Simulation summary

LAK ΔSCF on r2SCAN geometries gives a metal with a share of the trapped electrons at interstitial H (charge -1; with two electrons trapped on metals) in indium zinc oxide (amorphous, 1 In per 5 Zn) (remark: not checked against measurements; a learned potential made the glass; without the cell's charged background, about 0.2 eV higher per unit of positive charge; most sites may ionize in a larger cell; some sites include a lasting rearrangement of the glass; most sites are probably less stable than at charge +1) an In 3d XPS binding-energy shift from the element's average in the defect-free film (mean over 5 In-occupied sites) of -0.55 eV, a lower end of the range of In 3d binding-energy shifts ΔE_b at 5 In sites (zero at the In mean of the film without defects) of -0.86 eV, a highest indium 3d binding-energy shift among the 5 sites occupied by indium, with that element's mean in the defect-free film taken as zero of -0.26 eV, a Zn 2p XPS binding-energy shift from the element's average in the defect-free film (mean over 10 Zn-occupied sites) of -0.15 eV, a lower end of the range of Zn 2p binding-energy shifts ΔE_b at 10 Zn sites (zero at the Zn mean of the film without defects) of -0.59 eV and a highest zinc 2p binding-energy shift among the 10 sites occupied by zinc, with that element's mean in the defect-free film taken as zero of 0.52 eV. r2SCAN+rVV10 on rescaled rev-vdW-DF2 geometries gives substitutional B on the Rh site 0.5 Å below the Si-terminated (011) surface of MnP-type RhSi (axes b < a < c, B relaxes off the site) (remark: the same calculation in rev-vdW-DF2 missed its lab check on pure metals) an energy change on replacing one rhodium atom with boron drawn from gaseous BH3 less 3/2 H2, the removed atom going to solid rhodium of 2.08 eV and a solute segregation energy (zero at the corresponding site 3.3 Å deep, negative where this site is more stable) of -0.60 eV. r2SCAN+rVV10 predicts that the band of the antisymmetric C-H stretch of CH3 bonded to N (the higher in wavenumber of 2 such; one mode per cell) at the reacting site after the step N-H* + Hf(NEtMe)4 → N-Hf(NEtMe)3* + HNEtMe on β-Si3N4(0001) functionalized with NH2 at 6.0/nm² and NH at 6.0/nm² (1.5 nm² cell) (remark: not checked against measurements; the product may have lower forms) has an IR intensity per cell with the field normal to the surface of 0.4 km/mol. r2SCAN+rVV10 predicts that single strontium adatom on suspended monolayer InSe without defects (where it lands) (remark: this method missed its lab check) has a distance from the sheet's mid-plane of 4.45 Å. r2SCAN+rVV10//rev-vdW-DF2 gives the reaction SiCl2F* → SiClF* + Cl* on Ni-terminated δ-Ni2Si(100) (axes b < a < c) (remark: not checked against measurements) a reaction energy with each species adsorbed separately of -0.36 eV. DFT (PBEsol) predicts that a 4-atom Ni cluster on monolayer WSe2 (unreacted with the surface) (remark: the same calculation in r2SCAN+rVV10 missed its lab check; rests on an intact structure that is metastable against reacting with the surface; the flat form isn't level) has an energy of the heaped or upright form less the flat-lying form of -1.19 eV. RPA@PBEsol//r2SCAN+rVV10 predicts that the reaction O(surface) + H2S(g) → S(surface) + H2O(g) on surface obtained from bare monoclinic HfO2(-111) by removing 3.1 O per nm² and filling the vacated sites with S (1.31 nm² cell) (remark: not checked against measurements) has a coverage-averaged reaction energy, 0 → this coverage of -0.12 eV. ωB97M-V//ωB97X-D3(BJ) predicts that the gas-phase dissociative ionization e⁻ + PhCHO → C7H5O (SMILES O=[C]c1ccccc1) + H⁺ + 2 e⁻ (parent molecule: benzaldehyde) has a reaction threshold energy from thermochemistry at 0 K of 17.29 eV. DFT (PBEsol) predicts that HfO2 in the orthorhombic Pbcn structure with 12.5% Al and 12.5% Nb substitution on the cation sublattice (stress-free, one quasi-random Hf24Al4Nb4O64 cell) (remark: not checked against measurements) has a total energy relative to the ferroelectric orthorhombic phase (Pca21) of -2.6 meV per formula unit. DFT (PBEsol) predicts that substitutional Nb on the Cu site at the 1/2⟨110⟩ edge dislocation in cubic Cu (copper) (#225) (Burgers vector 1/2⟨110⟩, line along ⟨112⟩, glide plane (111), one defect per 8.7 Å of line) has a nearest-neighbor distance of Nb in the bulk of 2.58 Å and a Löwdin partial charge of Nb in bulk material of -0.52 e. a collision-limit estimate on ωB97M(2)//PBE0-D3(BJ) gives the gas-phase reaction Sn(iBu)4 → Sn(iBu)3 + iBu (remark: not checked against measurements) an upper-limit estimate of log10(k_∞ / s⁻¹) at T = 200 °C of -10.9, an upper-limit estimate of log10(k_∞ / s⁻¹) at T = 300 °C of -5.3 and an upper-limit estimate of log10(k_∞ / s⁻¹) at T = 400 °C of -1.3. PBE0-D3(BJ)//ωB97X-D3(BJ) gives the SnCl2⁻/SnCl2(thf) DEA channel (gas phase, intact THF as the neutral fragment) (thf: tetrahydrofuran) (remark: not checked against measurements) a reaction threshold energy from thermochemistry at 0 K of -0.78 eV. r2SCAN meta-GGA predicts that wz-AlN with a cation-site Yb concentration of 25% (stress-free, one quasi-random Al36Yb12N48 cell) has a longitudinal bulk acoustic wave velocity along the c axis, open circuit of 7.39 km/s. r2SCAN+rVV10//PBE0-D3(BJ) predicts that the gas-phase reaction Al(CH3CH(CH2)CH3)2(CH3O) → Al(CH3CH(CH2)CH3)2 + CH3O (remark: not checked against measurements) has a heat of reaction, ΔH, at 298 K of 459.9 kJ mol⁻¹. PBEsol on r2SCAN geometries gives 1/2[1-10](111) slip in cubic C (carbon) (#227) (in the shuffle set, under 2% tensile biaxial strain in the plane) (remark: not checked against measurements) an unstable SFE with both in-plane and out-of-plane relaxation of 8895 mJ/m². rev-vdW-DF2 gives Ga-site Sb in free-standing GaTe single layer (remark: not checked against measurements) a charge-neutral formation energy, solid Sb and solid Ga references of 1.69 eV.